Calculated properties

| Formula | Symmetry | Case | Theory | Result |
|---|---|---|---|---|
| hexagonal TeAsCl | P6₃mc | 2D form, 3 layers thick | r2SCAN+D3(BJ) | mean distance to the nearest neighbour 2.743 Å; height between the outermost atoms 15.71 Å; mean spacing of the layers 6.284 Å |
| monoclinic iron(II) niobate (FeNb₂O₆) | C2/m | (001) slab, film thickness 6.0 Å | HSE06 hybrid DFT | mean distance to the nearest neighbour 1.840 Å; distance between the film's outermost nuclei 5.851 Å; shortest distance between two atoms 1.764 Å |